Simulation summary

Calculations on C4 V3 Zr1 (space group Pm3̄m, #221) (using the TaV₃C₄ cell parameters) with HSE06 hybrid DFT yield a density of states within about 0.2 eV of the Fermi energy of 0.387 states/eV per atom.
Calculations on Hf2CS (space group R-3m) with r²SCAN+SOC yield a density of states within about 0.2 eV of the Fermi energy of 0.287 states/eV per atom, an average Fermi velocity of 4.087 10⁵ m/s and an E − E(P63/mmc) of 88.01 meV per atom.